First-principles data

B3LYP-D4/C-PCM with no outer waters predicts that aqueous-phase [RuO(C3H2O4)(H2O)3] (octahedral, triplet, ligand bound by 2 carboxyl O; ligand, in any protonation state: malonate) has an oxygen–hydrogen bond length for the most positive hydrogen of 0.973 Å, a vibrational ZPE of 351.7 kJ mol⁻¹ and a coordination number of Ru of 6.